Simulation summary

N12 gives O-site F (site 4 of 8) in monoclinic calcium lanthanum titanium oxide (Ca3LaTi4O12) (space group Pm) (1 in every 24 substituted) a mean density of states in a window of roughly ±0.4 eV centred on EF of 0.304 states/eV per atom.

optPBE-vdW gives Np-site Ta in monoclinic neptunium silicide (NpSi2) (space group C2/c) (1 in every 8 substituted) a mean density of states in a window of roughly ±0.4 eV centred on EF of 1.496 states/eV per atom, a near-EF spin polarization of 8.35 %, a net spin magnetisation per cell of 3.89 Bohr magnetons and a highest spin moment of any atom of 3.526 Bohr magnetons.

DFT (LDA) predicts that Ir-site Pt (site 1 of 3) in orthorhombic strontium magnesium iridium antimonide (Sr2MgIr4Sb3) (space group C222) (1 in every 12 substituted) has a mean density of states in a window of roughly ±0.4 eV centred on EF of 0.566 states/eV per atom.

HSE06+D3(BJ) predicts that neutral H in an interstitial position in trigonal SnHfS2Te2 (space group P-3m1) (24-atom supercell) has a mean density of states in a window of roughly ±0.4 eV centred on EF of 0.174 states/eV per atom.

DFT (r2SCAN) predicts that Sn-site Pb (8-fold site) in hexagonal Zr5Sn4 intermetallic (space group P63/mcm) (12.5% Pb substitution) has a mean density of states in a window of roughly ±0.4 eV centred on EF of 0.553 states/eV per atom.

DFT (r2SCAN) gives monoclinic Co2Ni2Cu3 intermetallic (space group C2/m) a mean density of states in a window of roughly ±0.4 eV centred on EF of 0.734 states/eV per atom, a near-EF spin polarization of -61.10 % and a highest spin moment of any atom of 1.929 Bohr magnetons.

hybrid DFT (HSE06) gives a neutral Zr vacancy (13-fold site) in Zr6AuSn2 (space group P31m) (27-atom cell) a mean density of states in a window of roughly ±0.4 eV centred on EF of 0.765 states/eV per atom.

optB88-vdW predicts that Ga-site Ge in hexagonal Hf6RuGa2 intermetallic (space group P-62m) (1 in every 6 substituted) has a mean density of states in a window of roughly ±0.4 eV centred on EF of 0.933 states/eV per atom.

DFT (PBEsol) predicts that monoclinic LaAg4In8 intermetallic (space group C2/m) has a mean density of states in a window of roughly ±0.4 eV centred on EF of 0.372 states/eV per atom, an arithmetic mean of the Voigt and Reuss shear moduli of 20.55 GPa, an aggregate Young's modulus Y (VRH) of 56.08 GPa and a ν (Hill average) of 0.365.

DFT (r2SCAN) gives a neutral N vacancy in Ni6In2N (space group Fm-3m) (36-atom cell) (remark: doubtful: the average over energy may be far from the value at the Fermi level itself, and can even change the other way) a mean density of states in a window of roughly ±0.4 eV centred on EF of 0.594 states/eV per atom.

DFT (LDA) predicts that a neutral Ag antisite on the Na site (site 2 of 2) in rhombohedral sodium silver lead chloride (Na2AgPbCl6) (space group R3) (30-atom supercell) has a mean density of states in a window of roughly ±0.4 eV centred on EF of 0.396 states/eV per atom.

AM05 gives cubic Hf2CuGa intermetallic (space group Fm-3m) a mean density of states in a window of roughly ±0.4 eV centred on EF of 0.503 states/eV per atom.